- CrVW$_2$O$_8$ [Cmmm, no. 65]: r²SCAN+U fit to orders spin-wave stiffness constant from a fit to the energies of magnetic configurations 101 meV Å²